Crystal; Case; Method; Remark; Net Rh growth per cycle (100 °C) [atoms/nm²]
thermal ALD of Rh on Rh(111) from Rh(CH2CHCHCH2)Cp, then O3, then H2; doses: 10 Pa for 2 s then 100 Pa for 10 s then 100 Pa for 10 s, with 5 s purges; a mean-field microkinetic model on r2SCAN+rVV10//rev-vdW-DF2 (worse than guessing on published processes); "this model missed its lab check; the precursor already loosens a ligand as it lands; the model has no sink for the precursor's carbon, so any that stays limits growth; the slab's lower magnetic state isn't used; self-limited growth; not yet steady"; 0.23